loss of one H atom from adsorbed SiHN(CH3)2 to the surface, forming SiN(CH3)2* and H*, on Si-terminated MoSi2(112) in the tetragonal phase by harmonic transition-state theory on optB88-vdW//rev-vdW-DF2 (remark: the same calculation in rev-vdW-DF2 missed its lab check on barriers; a lower path, on which other bonds change too, may exist; the barrier may be too low, as DFT didn't follow the whole path) => 300 °C reverse rate constant per site at unit coverages, log10(k/s⁻¹) 6.6